Simulation summary

ZnAgSr2 in P4/mmm by DFT-r2SCAN => (ρλ)_max (worst transport axis) 12.8 ×10⁻¹⁶ Ω m²
AlMo2ScC2 MAX phase by DFT-r2SCAN => (ρλ)_max (worst transport axis) 25.7 ×10⁻¹⁶ Ω m²
Ga11Ag3 in Cm by DFT-r2SCAN => (ρλ)_max (worst transport axis) 36.7 ×10⁻¹⁶ Ω m²
CaMo6Te8 in R-3 by r²SCAN+rVV10 => (ρλ)_max (worst transport axis) 128 ×10⁻¹⁶ Ω m²
AuTi5N4 in R-3m by DFT-r2SCAN => (ρλ)_max (worst transport axis) 23.6 ×10⁻¹⁶ Ω m²
Zn2PdSr in R3m by DFT-r2SCAN => (ρλ)_max (worst transport axis) 27.4 ×10⁻¹⁶ Ω m²
CuPd2Ti3 in Cmmm by DFT-r2SCAN => (ρλ)_max (worst transport axis) 10.7 ×10⁻¹⁶ Ω m²
CaPdGa2Al in Imm2 by DFT-r2SCAN => (ρλ)_max (worst transport axis) 12.3 ×10⁻¹⁶ Ω m²
Al3Cu7La2 in P2/m by DFT-r2SCAN => (ρλ)_max (worst transport axis) 16.9 ×10⁻¹⁶ Ω m²
Ga2ZnRhBa in P4/mmm by DFT-r2SCAN => (ρλ)_max (worst transport axis) 24.9 ×10⁻¹⁶ Ω m²
Al2Pd9Sb in P4/mmm by DFT-r2SCAN => (ρλ)_max (worst transport axis) 16.3 ×10⁻¹⁶ Ω m²
Co2MgLa2 in P4/mbm by DFT-r2SCAN => (ρλ)_max (worst transport axis) 35.9 ×10⁻¹⁶ Ω m²
Sr3Ir8B6 in Fmmm by DFT-r2SCAN => (ρλ)_max (worst transport axis) 42.2 ×10⁻¹⁶ Ω m²
AlAu3Ca3 in C2/m by DFT-r2SCAN => (ρλ)_max (worst transport axis) 38.5 ×10⁻¹⁶ Ω m²
FeTa4Si in P4/mcc by DFT-r2SCAN => (ρλ)_max (worst transport axis) 30.1 ×10⁻¹⁶ Ω m²
Zn2Au2YLa2Si4 in Immm by DFT-r2SCAN => (ρλ)_max (worst transport axis) 27.7 ×10⁻¹⁶ Ω m²
La2NiIn10 in I4/mmm by DFT-r2SCAN => (ρλ)_max (worst transport axis) 102 ×10⁻¹⁶ Ω m²
In3NiY4 in P4/mmm by DFT-r2SCAN => (ρλ)_max (worst transport axis) 26.6 ×10⁻¹⁶ Ω m²
Sr2Al7Ge in P4mm by DFT-r2SCAN => (ρλ)_max (worst transport axis) 62.6 ×10⁻¹⁶ Ω m²
ZnIrTi in P-3m1 by DFT-r2SCAN => (ρλ)_max (worst transport axis) 54.4 ×10⁻¹⁶ Ω m²
Ta4GeB in P4/mcc by DFT-r2SCAN => (ρλ)_max (worst transport axis) 26.2 ×10⁻¹⁶ Ω m²
Y2CrPt3Ge4 in P-4m2 by DFT-r2SCAN => (ρλ)_max (worst transport axis) 93.9 ×10⁻¹⁶ Ω m²
Pr7SiBr12 in R-3 by r²SCAN+rVV10 => (ρλ)_max (worst transport axis) 83.4 ×10⁻¹⁶ Ω m²
Zr5Co2Rh in I4/mcm by DFT-r2SCAN => (ρλ)_max (worst transport axis) 19.7 ×10⁻¹⁶ Ω m²